Calculations on Ge_Al (next to 3 P and 1 Sb) in ordered Ga0.5Al0.5P0.75Sb0.25 in P3m1 (doped with 25% germanium) with DFT (LDA) (remark: doubtful) yield a total magnetization of the cell of 0.258 μB and a largest single-site spin moment (m_max) of 0.139 μB.
With DFT (LDA), we obtain for Ir_Ti in LT-TiPtGe (1/8 substitution) (remark: doubtful: the moment doesn't fit the electron count, so bands are partly filled on this k-mesh) a total magnetization of the cell of 0.540 μB and a largest single-site spin moment (m_max) of 0.169 μB.
Calculations on Sc_Sr (6-fold site) in strontium orthovanadate in R-3m (1/12 substitution) with DFT-PBEsol yield a total magnetization of the cell of 1 μB and a largest single-site spin moment (m_max) of 0.104 μB.
Calculations on Bi_Ca in calcium tungstate in I41/a (1/8 substitution) with DFT-r2SCAN yield a total magnetization of the cell of 1 μB and a largest single-site spin moment (m_max) of 0.176 μB.
Calculations on a neutral Li interstitial in AmCl3 in P63/m (24-atom cell) with DFT-PBEsol yield a total magnetization of the cell of 37 μB and a largest single-site spin moment (m_max) of 5.895 μB.
Calculations on In substituting for Mg in MgV2O6 in C2/c (1 in 4) with r2SCAN+D3(BJ) yield a total magnetization of the cell of 1 μB and a largest single-site spin moment (m_max) of 0.193 μB.
Calculations on H_i^{0} in CaFeTeO6 in P312 (27-atom simulation cell) with DFT-r2SCAN yield a total magnetization of the cell of 13 μB and a largest single-site spin moment (m_max) of 3.554 μB.
With DFT-HSE06, we obtain for Nb_Sn in VSnPt2Se8 in P2/m (1/4 substitution) (remark: doubtful: the cells may differ in a second way, such as a distortion that only some of them made, so their differences needn't come from the stated change) a total magnetization of the cell of 6.397 μB and a largest single-site spin moment (m_max) of 1.823 μB.
With DFT-r2SCAN, we obtain for Au_Ni (6-fold site) in Ni2Mo3O8 in P63mc (1/4 substitution) (remark: doubtful: the moment doesn't fit the electron count, so bands are partly filled on this k-mesh) a total magnetization of the cell of 6.36 μB and a largest single-site spin moment (m_max) of 1.658 μB.
With DFT-PBEsol, we obtain for NaFeSe2O8 in C2/m a total magnetization of the cell of 15 μB and a largest single-site spin moment (m_max) of 3.878 μB.
With DFT-PBEsol, we obtain for Mn_Cu in stannite CZTSe (1/8 substitution) (remark: doubtful: the moment doesn't fit the electron count, so bands are partly filled on this k-mesh) a total magnetization of the cell of 4.518 μB and a largest single-site spin moment (m_max) of 4.031 μB.
Calculations on Va_Sr^{0} in Sr2ZrSnO6 in C2/m (30-atom simulation cell) with r2SCAN+D3(BJ)-ATM yield a total magnetization of the cell of 2 μB and a largest single-site spin moment (m_max) of 0.228 μB.
With r2SCAN+D3(BJ), we obtain for Cl_O (site 4 of 4) in Cs2V5O13 in I4mm (1/26 substitution) a total magnetization of the cell of 3 μB and a largest single-site spin moment (m_max) of 0.750 μB.
With DFT-PBEsol, we obtain for Va_Rb^{0} in RbTlC2O6 in R-3 (40-atom simulation cell) a total magnetization of the cell of 1 μB and a largest single-site spin moment (m_max) of 0.035 μB.
With DFT-PBEsol, we obtain for P_O (next to 6 Sr) in ordered Ba0.25Sr0.75O in Pm-3m (1/16 substitution) a total magnetization of the cell of 1 μB.
Calculations on Se_Sb in Cs2SnSb2 in C2/c (1/12 substitution) with r2SCAN+rVV10 yield a total magnetization of the cell of 1 μB and a largest single-site spin moment (m_max) of 0.141 μB.
Calculations on Mn_Sb (site 4 of 4) in Sb4Te3 in R-3m (doped with 3.12% manganese) with rVV10 (remark: doubtful: the moment doesn't fit the electron count, so bands are partly filled on this k-mesh) yield a total magnetization of the cell of 4.912 μB and a largest single-site spin moment (m_max) of 4.286 μB.
With DFT-PBEsol, we obtain for Mn_Bi^{0} (site 2 of 2) in MnBi2GeS6 in R3 (30-atom simulation cell) (remark: not the ground state) a total magnetization of the cell of 13 μB and a largest single-site spin moment (m_max) of 3.865 μB.
Calculations on N_i^{0} in ordered Sc0.4Ga0.2Al0.4N in Imm2 (50-atom simulation cell) with DFT-r2SCAN yield a total magnetization of the cell of 1 μB and a largest single-site spin moment (m_max) of 0.208 μB.
With mTASK, we obtain for In_Ge (site 1 of 2) in Al2Ge2O7 in P21/m (1/8 substitution) a total magnetization of the cell of 1 μB and a largest single-site spin moment (m_max) of 0.445 μB.
With r2SCAN+rVV10, we obtain for Se_Br (site 1 of 4) in molybdenum tribromide in Pmmn (1/24 substitution) a total magnetization of the cell of 1 μB and a largest single-site spin moment (m_max) of 2.028 μB.
Calculations on As_Si (site 1 of 4) in ordered Ge0.75Si0.25 in P3m1 (1/12 substitution) with DFT-r2SCAN (remark: doubtful) yield a total magnetization of the cell of 0.250 μB and a largest single-site spin moment (m_max) of 0.023 μB.
With r2SCAN+D3(BJ), we obtain for As_Se (site 5 of 6) in Cd3Hg2ZnSe6 in Pm (1/12 substitution) (remark: doubtful: the moment doesn't fit the electron count, so bands are partly filled on this k-mesh) a total magnetization of the cell of 0.524 μB and a largest single-site spin moment (m_max) of 0.140 μB.
Calculations on Sr_Y (8-fold site) in Y3TaO7 in Cmcm (1/12 substitution) with DFT-PBEsol (remark: doubtful: the moment doesn't fit the electron count, so bands are partly filled on this k-mesh) yield a total magnetization of the cell of 0.689 μB and a largest single-site spin moment (m_max) of 0.117 μB.
Calculations on Ta_V in VRu2Si in P4/mmm (1/8 substitution) with HISS (remark: doubtful) yield a total magnetization of the cell of 8.033 μB.
With DFT-r2SCAN, we obtain for Bi_Ti in titanium monosulfide in I41md (1/18 substitution) (remark: doubtful: the moment doesn't fit the electron count, so bands are partly filled on this k-mesh) a total magnetization of the cell of 0.885 μB and a largest single-site spin moment (m_max) of 0.225 μB.
Calculations on Ag_Si (site 1 of 3) in open-framework silicon (Si24) in Cmcm (doped with 2.78% silver) with TPSS (remark: doubtful) yield a total magnetization of the cell of 1 μB.
With rVV10, we obtain for Ge_Al (site 2 of 3) in In3Al3N5P in Cm (1/9 substitution) (remark: doubtful) a total magnetization of the cell of 0.333 μB and a largest single-site spin moment (m_max) of 0.086 μB.
With DFT-PBEsol, we obtain for Pt substituting for Ag in Rb2AgBr3 in Pnma (1 in 8) a total magnetization of the cell of 1 μB and a largest single-site spin moment (m_max) of 0.570 μB.
With DFT-PBEsol, we obtain for Va_Li^{0} (6-fold site) in Li4RuH6 in R-3c (44-atom simulation cell) a total magnetization of the cell of 1 μB and a largest single-site spin moment (m_max) of 0.240 μB.
Calculations on Va_Ti^{0} in Ti2Pd2InSb in Fdd2 (24-atom simulation cell) with DFT-r2SCAN (remark: doubtful: the moment doesn't fit the electron count, so bands are partly filled on this k-mesh) yield a total magnetization of the cell of 3.456 μB and a largest single-site spin moment (m_max) of 0.549 μB.
Calculations on Va_O^{0} (2-fold site) in PbVO3Cl in Pnma (48-atom simulation cell) with LDA+U yield a total magnetization of the cell of 2 μB and a largest single-site spin moment (m_max) of 0.514 μB.